| compound | space group | case | theory | largest on-site spin moment [Bohr magnetons] |
|---|---|---|---|---|
| Cu3 K2 O12 Se4 | P$\bar{1}$, #2 | - | PBEsol | 0.636 |
| M-type gadolinium tantalate | - | (110) surface plane, 9.6 Å thick film | HSE06 | 6.844 |